Computed values

Task: estimate the PBE0 result for AgNbMoO6 (P-421m).
Answer: formation enthalpy -1.92 eV/atom

Measurements on BaSn3 (P63/mmc) find a formation enthalpy of -194.6 kJ/mol.
Task: estimate the DFT (r2SCAN) result for BaSn3 (Pm-3m).
Answer: formation enthalpy -0.36 eV/atom

Q: What does DFT (r2SCAN) give for B20 TcSi?
A: The formation enthalpy is -0.52 eV/atom.

Task: estimate the DFT (LDA) result for K2UZrO6 (Fm-3m).
Answer: formation enthalpy -3.17 eV/atom

Task: estimate the DFT (r2SCAN) result for ScRh2In (P4/mmm).
Answer: formation enthalpy -0.85 eV/atom

Task: estimate the r2SCAN+rVV10 result for CsIr2As2 (I4/mmm).
Answer: formation enthalpy -0.55 eV/atom

Q: What does DFT (r2SCAN) give for YNb4TcRu4 (P4/m)?
A: The formation enthalpy is -0.32 eV/atom.

Task: estimate the DFT (r2SCAN) result for NaZnWN3 (Cmme).
Answer: formation enthalpy -0.39 eV/atom

As measured, CaSO4 (Cmcm) has a formation enthalpy of -1434.5 kJ/mol (298 K, anhydrous).
Task: estimate the PBE0 result for CaSO4 (I222).
Answer: formation enthalpy -2.29 eV/atom

Task: estimate the optB86b-vdW result for HfSnN2 (R3m).
Answer: formation enthalpy -0.81 eV/atom

Q: What does DFT (r2SCAN) give for SrLuCu2Sb2 (P-3m1)?
A: The formation enthalpy is -0.73 eV/atom.

Task: estimate the r2SCAN+rVV10 result for CsKCuI3 (Cmcm) (no spin).
Answer: formation enthalpy -1.19 eV/atom

Task: estimate the DFT (r2SCAN) result for Na2Tl (Cmcm).
Answer: formation enthalpy -0.13 eV/atom

Task: estimate the DFT (r2SCAN) result for Li4Hg3Sn (Im-3m).
Answer: formation enthalpy -0.36 eV/atom

Task: estimate the r2SCAN+rVV10 result for Sr3Al2As4 (C2/c).
Answer: formation enthalpy -1.17 eV/atom

Task: estimate the r2SCAN+rVV10 result for CaNiSi2 (Cmcm).
Answer: formation enthalpy -0.62 eV/atom

Q: What does DFT (r2SCAN) give for Ca3Zn2As2H4 (I4/mmm)?
A: The formation enthalpy is -0.72 eV/atom.

Q: What does DFT (LDA) give for Hf2Ni2Bi3 (R3m)?
A: The formation enthalpy is -0.27 eV/atom.

Task: estimate the r2SCAN+rVV10 result for Cs2SrH2F2 (Pbam).
Answer: formation enthalpy -1.93 eV/atom

Task: estimate the DFT (r2SCAN) result for Sr3Ga2TiO8 (P21).
Answer: formation enthalpy -2.89 eV/atom

Task: estimate the DFT (r2SCAN) result for BaPb2F6 (P-3m1).
Answer: formation enthalpy -3.09 eV/atom

Task: estimate the DFT (PBE) result for NaIn3 (Pm-3m).
Answer: formation enthalpy -0.10 eV/atom

Q: What does DFT (r2SCAN) give for NaBC (P63/mmc)?
A: The formation enthalpy is -0.12 eV/atom.

Task: estimate the DFT (PBEsol) result for CaMgCd4 (F-43m).
Answer: formation enthalpy -0.20 eV/atom

Task: estimate the DFT (r2SCAN) result for RbCo2P2 (I4/mmm).
Answer: formation enthalpy -0.57 eV/atom

Q: What does DFT (r2SCAN) give for BaGaSbO (R3m)?
A: The formation enthalpy is -1.67 eV/atom.

Q: What does DFT (r2SCAN) give for Mg6GaPb2 (P-62m)?
A: The formation enthalpy is -0.14 eV/atom.

Task: estimate the DFT (r2SCAN) result for Na8Ga26N25 (P3m1).
Answer: formation enthalpy -0.52 eV/atom

Task: estimate the DFT (r2SCAN) result for ScTi3C4 (R-3m).
Answer: formation enthalpy -0.81 eV/atom

Task: estimate the DFT (r2SCAN) result for Ba2BP2 (C2/m).
Answer: formation enthalpy -0.91 eV/atom

Task: estimate the r2SCAN+rVV10 result for K2F3 (I4/mmm).
Answer: formation enthalpy -2.41 eV/atom

Q: What does DFT (r2SCAN) give for Tl3(CO3)F (P63/m)?
A: The formation enthalpy is -1.39 eV/atom.